{"formula": "cubic Sc₁₂Co₆Ga", "sg": "Im-3, cubic", "xc": "r²SCAN", "average Bader charge of Sc [e]": 1.25, "average Bader charge of Co [e]": -1.88, "average Bader charge of Ga [e]": -2.57}
{"formula": "orthorhombic Ni₂Ta₁₁Se₈", "sg": "Pnnm, orthorhombic", "xc": "r²SCAN", "average Bader charge of Ni [e]": -1.43, "average Bader charge of Ta [e]": 0.96, "average Bader charge of Se [e]": -0.96}
{"formula": "orthorhombic MoCo₂Ge₃", "sg": "Pmc2₁, orthorhombic", "xc": "r²SCAN", "average Bader charge of Mo [e]": 0.45, "average Bader charge of Co [e]": -0.05, "average Bader charge of Ge [e]": -0.12}
{"formula": "CaCu6As2", "sg": "P4/mmm", "xc": "r²SCAN", "average Bader charge of Ca [e]": 1.46, "average Bader charge of Cu [e]": 0.04, "average Bader charge of As [e]": -0.85}
{"formula": "Ti7Zn3", "sg": "C2/m", "xc": "r²SCAN", "average Bader charge of Ti [e]": 0.55, "average Bader charge of Zn [e]": -1.29}
{"formula": "orthorhombic Ca₅Ga₂N₄", "sg": "Cmce, orthorhombic", "xc": "r²SCAN", "average Bader charge of Ca [e]": 1.39, "average Bader charge of Ga [e]": 0.41, "average Bader charge of N [e]": -1.88}
{"formula": "monoclinic MnI₂·2H₂O", "sg": "C2/m, monoclinic", "xc": "r²SCAN+U+rVV10", "average Bader charge of Mn [e]": 1.40, "average Bader charge of O [e]": -1.26, "average Bader charge of H [e]": 0.61, "average Bader charge of I [e]": -0.65}
{"formula": "Rb2BeTe2", "sg": "Ibam", "xc": "r²SCAN+rVV10", "average Bader charge of Rb [e]": 0.78, "average Bader charge of Be [e]": 1.53, "average Bader charge of Te [e]": -1.54}
{"formula": "tetragonal Co₂NiPt₉", "sg": "P4/mmm, tetragonal", "xc": "r²SCAN", "average Bader charge of Co [e]": 0.79, "average Bader charge of Ni [e]": 0.53, "average Bader charge of Pt [e]": -0.23}
{"formula": "orthorhombic Sc₆Rh₅Ir", "sg": "Cmmm, orthorhombic", "xc": "r²SCAN", "average Bader charge of Sc [e]": 1.59, "average Bader charge of Rh [e]": -1.51, "average Bader charge of Ir [e]": -1.95}
{"formula": "K2HgSn", "sg": "Cmcm", "xc": "r²SCAN", "average Bader charge of K [e]": 0.74, "average Bader charge of Hg [e]": -0.60, "average Bader charge of Sn [e]": -0.88}
{"formula": "triclinic C₃₂H₂₄Br₄N₈O₁₀Zn", "sg": "P-1, triclinic", "xc": "r²SCAN+rVV10", "average Bader charge of Zn [e]": 1.39, "average Bader charge of C [e]": 0.39, "average Bader charge of O [e]": -1.23, "average Bader charge of N [e]": -1.03, "average Bader charge of H [e]": 0.27, "average Bader charge of Br [e]": -0.02}
{"formula": "monoclinic Li₅CmO₅", "sg": "C2/m, monoclinic", "xc": "r²SCAN", "average Bader charge of Li [e]": 0.90, "average QTAIM charge on Cm [e]": 2.29, "average Bader charge of O [e]": -1.35}
{"formula": "CaCuP", "sg": "P-6m2", "xc": "r²SCAN", "average Bader charge of Ca [e]": 1.43, "average Bader charge of Cu [e]": -0.15, "average Bader charge of P [e]": -1.28}
{"formula": "CuMg14AlO16", "sg": "Pmmm", "xc": "r²SCAN", "average Bader charge of Cu [e]": 0.62, "average Bader charge of Mg [e]": 1.74, "average Bader charge of Al [e]": 2.57, "average Bader charge of O [e]": -1.73}
{"formula": "rhombohedral yttrium selenate (Y₂(SeO₄)₃)", "sg": "R-3c, rhombohedral", "xc": "r²SCAN", "average Bader charge of Y [e]": 2.39, "average Bader charge of Se [e]": 3.11, "average Bader charge of O [e]": -1.18}
{"formula": "tetragonal cerium dicarbide", "sg": "I4/mmm, tetragonal", "xc": "r²SCAN", "average Bader charge of Ce [e]": 1.85, "average Bader charge of C [e]": -0.93}
{"formula": "tetragonal barium zinc fluoride (BaZnF₄)", "sg": "I4₁/a, tetragonal", "xc": "r²SCAN", "average Bader charge of Ba [e]": 1.74, "average Bader charge of Zn [e]": 1.47, "average Bader charge of F [e]": -0.80}
{"formula": "Ga3Al", "sg": "I4/mmm", "xc": "r²SCAN", "average Bader charge of Ga [e]": -0.23, "average Bader charge of Al [e]": 0.68}
{"formula": "rhombohedral PaHSeI", "sg": "R3m, rhombohedral", "xc": "r²SCAN+rVV10", "average Bader charge of Pa [e]": 2.05, "average Bader charge of H [e]": -0.57, "average Bader charge of Se [e]": -0.97, "average Bader charge of I [e]": -0.51}
{"formula": "monoclinic iron(III) selenate (Fe₂(SeO₄)₃)", "sg": "P2₁/c, monoclinic", "xc": "r²SCAN+U", "average Bader charge of Fe [e]": 2.07, "average Bader charge of Se [e]": 3.06, "average Bader charge of O [e]": -1.11}
{"formula": "tetragonal Sc₂Ni₉Cu", "sg": "P4/mmm, tetragonal", "xc": "r²SCAN", "average Bader charge of Sc [e]": 1.50, "average Bader charge of Ni [e]": -0.34, "average Bader charge of Cu [e]": 0.02}
{"formula": "rhombohedral Pa₂O₂SeS₂", "sg": "R-3m, rhombohedral", "xc": "r²SCAN+rVV10", "average Bader charge of Pa [e]": 2.59, "average Bader charge of O [e]": -1.20, "average Bader charge of Se [e]": -0.99, "average Bader charge of S [e]": -0.90}
{"formula": "monoclinic MnNi₄Cu", "sg": "P2₁/m, monoclinic", "xc": "r²SCAN", "average Bader charge of Mn [e]": 0.68, "average Bader charge of Ni [e]": -0.14, "average Bader charge of Cu [e]": -0.11}